Simulation summary

According to HSE06-D3(BJ)//r2SCAN+rVV10, the ligand transfer F* + SiI4 → I* + SiFI3, which hands I to a top Hf atom (originally bonded to 6 F) on HfF4(100) surface (1.52 nm² cell) (remark: not checked against measurements) has an E_ads before reaction (negative = bound) of -0.79 eV, a reaction energy from the separated reactants to the adsorbed products, before desorption of -0.72 eV and a ΔEr between separated reactants and separated products, surface in its lowest-lying structure found of -0.15 eV. At the r2SCAN on r2SCAN+rVV10 geometries level, a surface O atom (bonded to Si, and to Si of the adsorbate; 0.4 Å below the adsorbate-free surface's top heavy atom) beside the adsorbed product of the step O-H* + SiHMe(OEt)2 → O-SiHMe(OEt)* + EtOH on amorphous SiO2 with 4.1 OH groups/nm² (coverage 0.69 per nm²) (remark: one small patch, and a learned potential made the glass; the surface is metastable, as it has a lower form; the product may have lower forms) shows an initial-state Bader charge of O (no core hole) of -1.63 e and a Bader atomic charge q(O) in the core-hole final state, hole charge counted of -0.90 e. At the r2SCAN+rVV10 level, one H2 molecule in amorphous ZrSiO4 (at one cell's bottleneck, in a ring of 5 Zr, 4 Si and 9 O atoms, centred 2.04 Å from the nearest atom of the undisturbed glass, closest contact H to O 2.17 Å, at the transition state) (remark: a learned potential made the glass) shows an overall charge on the molecule by Bader partitioning of 0.00 e, a bond length r of the molecule of 0.739 Å, a maximum atomic displacement of the glass of 0.29 Å and a deformation energy of the glass of 0.22 eV. At the optB88-vdW//rev-vdW-DF2 level, the decomposition of adsorbed Ir(acac)3 to adsorbed Ir(acac)2 and adsorbed acetylacetonate on the iridium (111) surface precovered with 11.2 aluminum atoms per square nanometer (1.61 nm² cell, acac: acetylacetonate) (remark: the same calculation in rev-vdW-DF2 missed its lab check on clean surfaces' barriers; the surface itself rearranges; the layer rearranges into a higher form than its reference, and a lower one may exist; the search may have missed a lower arrangement of the layer; the clean surface was searched harder than the layer; DFT didn't follow the whole path; the clean surface's value is doubtful; it binds differently on the clean surface) shows a ΔΔE_TS (covered − clean, each vs. gas phase) of -2.47 eV. At the r²SCAN level, a freestanding nanowire (growth direction [2-1-10], diameter 1.16 nm) of titanium [P63/mmc] (18 atoms per repeat) (remark: partly reconstructed from the ideal cut; a lower magnetic state may have been missed; magnetic here, unlike the bulk, perhaps spuriously) shows a max. site magnetic moment of 1.26 μ_B, a lowest site magnetic moment (largest moment taken as positive) of -1.17 μ_B and a net magnetic moment per 18-atom cell (sum of atomic moments) of 3.73 μ_B. At the LC-ωPBE-D3(BJ)/SMD//B3LYP-D4 level, aqueous Si-O scission with HF2⁻ as the etching species (SiF3-OSiH3 cluster for SiO2) (6 further explicit waters, etchant at 1 mol/L, associative path) (remark: this method missed its lab check; the change with temperature is unreliable) shows a log10 of the Eyring rate constant per bond (s⁻¹) at 80 °C and 1 M etchant of 6.8. At the B3LYP-D4/C-PCM level, the second transition state in the aqueous cleavage of the Ge-Ge bond of Ge(OH)3-GeH3 (a cluster model of germanium) by OH⁻ with N(CH3)4⁺ (3 further explicit waters, etchant at 1 mol/L, its parts already together, associative path; at this point: Ge-Ge breaks) shows a germanium–germanium separation along the bond to the leaving group of 3.382 Å and a magnitude of the unstable-mode frequency of 68 cm^-1. According to HISS, interstitial H in amorphous In-Si-Zn oxide (In:Si:Zn = 3:1:2) (145-atom sample no. 2) (remark: a learned potential made the glass; not checked against measurements) has an energy below the CB edge at which the formation energies of the most stable +1 site and the most stable -1 site cross (hydride only for charge -1) of -0.36 eV and a depth of the thermodynamic transition level ε(+1/-1) below the CBM, using the most stable site for each charge of -0.23 eV. At the rev-vdW-DF2 level, In_4/Ge(100)-p(2×2), clean, asymmetric dimers (unreacted with the surface) (remark: the same calculation in r2SCAN+rVV10 missed its lab check; may include a change of the surface itself) shows a heaped or upright minus flat-lying energy difference of 1.03 eV. According to transition-state theory on ωB97M-V//PBE0-D3(BJ), the gas-phase reaction In(iPr-amd)3 + H2O → In(OH)(iPr-amd)2 + HiPr-amd (iPr-amd: N,N'-diisopropylacetamidinato) (remark: not checked against measurements; the saddle lies below the separated products; the barrier from the reactants' complex may be much higher) has a log10 of the pseudo-first-order rate constant in s⁻¹ at 100 Pa of co-reactant and 200 °C of 0.8, a log10 of the pseudo-first-order rate constant in s⁻¹ at 100 Pa of co-reactant and 300 °C of 1.0 and a log10 of the pseudo-first-order rate constant in s⁻¹ at 100 Pa of co-reactant and 400 °C of 1.1. At the r2SCAN molecular dynamics level, the recoil ejection of HfF from the surface of rearranged form of amorphous HfO2 with F, then modified (added HF: 1.7 per nm²) (kick along the outward normal to the group HfF as a whole, which has 4 Hf-F and 1 Hf-O bonds to the surface and whose Hf lies 1.84 Å below the highest atom, 1.19 nm² cell at 0 K) (remark: not checked against measurements; may be off, as the trajectory didn't conserve energy well; a learned potential made the glass) shows a residual outward E_trans of escaped HfF4 (est., E_recoil = 12.23 eV) of 0.53 eV. According to HSE06 on r2SCAN geometries, a Ga atom (bonded to 4 O; 3.73 Å from the defect) (the lower in coupling of 2 such) at an O vacancy holding one H (charge -1; as H on metal; the missing O was bonded to 3 Ga; nearest metals Ga at 1.6 Å, Ga at 1.7 Å, Ga at 2.2 Å, Zn at 3.3 Å and Ga at 3.5 Å) in non-crystalline Ga-Zn oxide of metal composition Ga:Zn = 2:1 (remark: such values missed their lab check; a learned potential made the glass; metals trap two of the electrons) has a ⁷¹Ga quadrupole coupling constant (C_Q) of -13.2 MHz.